DFT results

## Pt4Al5Ge in Cmmm, on the lattice of Ru4Al5Ge
vdW-DF-C09 results
calculated band gap: 0.0 eV

## Sc3Ni2Ag in P4/mmm, #123, lattice fixed to that of Sc3Pd2Ag
HSE06 hybrid DFT results
calculated band gap: 0.0 eV

## LiBa4Bi3O12 in Im-3m, #229, under uniaxial strain of +1% in the [111] direction
mBJ results
calculated band gap: 1.9 eV

## FeGaI6 in Cm, #8, at a pressure of 2 GPa
GW (G0W0@r2SCAN) results
calculated band gap: 2.3 eV

## VTiCN in R3m, #160, lattice fixed to that of VHfCN
DFT (PBEsol) results
calculated band gap: 0.0 eV

## La2PdAs2 in P63/mmc, +3% biaxial strain in the (0001) plane
DFT (PBEsol) results
calculated band gap: 0.0 eV

## Lu2S2Te in Immm
HSE06 hybrid DFT results
calculated band gap: 2.5 eV

## BaCaGeS4 in P21/m
TASK results
calculated band gap: 3.6 eV

## MgNbCu4 in F-43m
MS0 results
calculated band gap: 0.0 eV

## Nb2AlW12 in I4/m, +4.5% shear strain between [110] and [001]
r2SCAN meta-GGA results
calculated band gap: 0.0 eV

## cesium lead bromide in P4/mbm, #127, (001) in-plane biaxial strain of -1.2%
DD-RSH-CAM results
calculated band gap: 3.1 eV

## Al4PAsSb2 in Amm2, #38, at a pressure of 1 GPa
DFT-LDA results
calculated band gap: 0.6 eV

## diantimony tetroxide in I41/amd, #141
DFT-LDA results
calculated band gap: 0.0 eV
measured: SbO2 (phase not stated): optical gap 2.95 eV (UV spectroscopy)

## MgHgZn2Te4 in Fmm2, #42
PBE0 results
calculated band gap: 2.4 eV

## SnGeSe3 in P-31m
rev-vdW-DF2 results
calculated band gap: 0.0 eV

## cesium bismuthide in P63/mmc, #194
DFT (PBEsol) results
calculated band gap: 0.0 eV
measured: Cs3Bi (phase not stated): band gap 0.55 eV

## PtNbMoS6 in P3m1, #156
HSE06 hybrid DFT results
calculated band gap: 0.0 eV

## C10H10O4Te2 in P-1, #2
MVS results
calculated band gap: 3.0 eV

## Fe2OsB3 in R32, #155
DFT (PBEsol) results
calculated band gap: 0.0 eV

## C12H24P2Te2 in P-1
rVV10 results
remark: doubtful: the cells may differ in a second way, such as a distortion that only some of them made, so their differences needn't come from the stated change
calculated band gap: 0.0 eV

## MgTiAg4 in Cmmm, #65
HSE06 hybrid DFT results
calculated band gap: 0.0 eV

## NaHf2Cl6 in P-31m, #162
v2-sregTM results
calculated band gap: 0.0 eV

## CaNbS3 in Pm-3m, #221, lattice fixed to that of SrNbS3
DFT (PBEsol) results
calculated band gap: 0.0 eV

## In5AlN3As3 in P3m1, #156
MVS results
calculated band gap: 0.0 eV